Calculated properties

Q: What does HSE06 give for the Li interstitial (Liᵢ) in monoclinic hafnium(IV) oxide (space group P2₁/c) (charge 0, spin 1/2, about C1 symmetry, nucleus: Hf with 7 O at 2.05 to 2.26 Å and 1 Li at 2.43 Å, with the most spin) (remark: hardly checked against measurements for such a metal; this charge is never the stable one; the orbital term is left out, and may be large; the isotropic part lacks core polarization)?
A: The ¹⁷⁷Hf principal hyperfine coupling constant (smallest in magnitude) is 3.80 MHz, the intermediate-magnitude principal value of the ¹⁷⁷Hf hyperfine tensor is -15.2 MHz and the hafnium-177 hyperfine interaction tensor eigenvalue farthest from zero is -25.0 MHz.